First-principles data

PET-OMat-S (machine-learned potential) run on W3Ag (#10) finished: volume = 16.4 Å³ per atom
GGA-PBE run on Mn4Al13Si4 (#216) finished: volume = 15.0 Å³ per atom
r²SCAN run on SrCaPbTiO6 (#82), under biaxial strain of -0.75% in the (001) plane finished: volume = 12.7 Å³ per atom
vdW-DF-cx run on IrNiGe2 (P21/m) finished: volume = 14.8 Å³ per atom